Computed values

DFT (r2SCAN) predicts that the Mn-Fe-Co compound MnFeCo2 (space group P4/mmm, No. 123) has an enthalpy of formation of -0.2 eV per atom.
DFT (r2SCAN) gives the La-Pd-Au-Zn compound La2Pd3AuZn4 (space group P-4m2, No. 115) an enthalpy of formation of -0.6 eV per atom.
DFT (r2SCAN) gives Ba6SrCa5 (space group C2/m) an enthalpy of formation of 0.0 eV per atom.
r2SCAN+U+rVV10 gives the thallium molybdenum chloride TlMoCl5 (space group P-1, No. 2) an enthalpy of formation of -1.1 eV per atom.
r2SCAN+rVV10 predicts that the potassium niobium sulfide K3Nb2S11 (space group C2/c, No. 15) has an enthalpy of formation of -1.0 eV per atom.
DFT (r2SCAN) predicts that the Sc-Zr-Ga compound Sc4ZrGa5 (space group P4/mmm, No. 123) has an enthalpy of formation of -0.6 eV per atom.
DFT (r2SCAN) gives the vanadium gallium tin carbide V4GaSnC2 (space group P-6m2, No. 187) an enthalpy of formation of -0.5 eV per atom.
r2SCAN+rVV10 predicts that RbNiPu2Se4 (space group Cmcm) has an enthalpy of formation of -1.5 eV per atom.
DFT (r2SCAN) gives the Ti-Nb-Cu-Au compound TiNbCuAu (space group P4mm, No. 99) an enthalpy of formation of -0.2 eV per atom.
DFT (r2SCAN) gives Sc8CSe3S3 (space group R-3m, No. 166) an enthalpy of formation of -1.7 eV per atom.
DFT (r2SCAN) gives Sc4AsTe2S (space group P2/m) an enthalpy of formation of -1.6 eV per atom.
DFT (r2SCAN) predicts that the praseodymium samarium nitride Pr4SmN5 (space group I4, No. 79) has an enthalpy of formation of -1.5 eV per atom.